{"formula": "C49 TiSi2", "sg": "Cmcm", "case": "+0.75% uniaxial strain along [010]", "xc": "PBEsol", "distance from Si to its farthest first-shell neighbor [angstrom]": 3.119, "average strain perpendicular to the loading direction [%]": -0.120}
{"formula": "PtTiSi₂", "sg": "Pmmm, orthorhombic", "xc": "SCAN", "near-Fermi-level density of states (DOS, window half-width ≈ 0.2 eV) [states/eV per atom]": 0.510, "mean magnitude of the group velocity on the Fermi surface [10⁵ m/s]": 4.888}
{"formula": "beta-SrSi2", "sg": "I41/amd", "case": "+0.75% biaxial strain in the (001) plane", "xc": "PBEsol", "unit-cell parameter a [angstrom]": 4.431, "c lattice constant [angstrom]": 13.72, "mass density [g/cm³]": 3.545, "mean NN distance [angstrom]": 2.607, "min. Si–1NN distance [angstrom]": 2.325, "distance from Si to its farthest first-shell neighbor [angstrom]": 2.476, "experiment": "SrSi2 (α-ThSi2 type, I41/amd): a = 4.438, c = 13.83 Å (high-pressure high-temperature synthesised form, X-ray diffraction), density = 3.51 g/cm³ (high-pressure high-temperature synthesised form, X-ray diffraction)"}
{"formula": "ordered Cd₀.₅Zn₀.₅Ga₂O₄", "sg": "F4̄3m, cubic", "xc": "WC", "formation energy [eV per atom]": -1.77}
{"formula": "Pt₂SnS₆", "sg": "P3̄1m, trigonal", "case": "+2% biaxial strain in the (0001) plane", "xc": "PBE+D3(BJ)", "εzz (z normal to the (0001) plane) [%]": -2.861}
{"formula": "hafnium nitride", "sg": "P6₃/mmc, hexagonal", "case": "+3% biaxial strain in the (0001) plane", "xc": "PBEsol", "remark": "doubtful: the k-mesh, or the interpolation on it, may be too coarse", "near-Fermi-level density of states (DOS, window half-width ≈ 0.2 eV) [states/eV per atom]": 0.244, "mean magnitude of the group velocity on the Fermi surface [10⁵ m/s]": 5.156}
{"formula": "ordered YGaAl₀.₅In₀.₅N₃", "sg": "P1, triclinic", "case": "-1.5% uniaxial strain along [001]", "xc": "HSE06@PBE", "calculated energy gap [eV]": 3.57}
{"formula": "ScSbSTe₂", "case": "2D form", "xc": "PBE", "wavenumber of the lowest-lying optical phonon at the Brillouin zone centre (negative if imaginary) [cm⁻¹]": 52.20}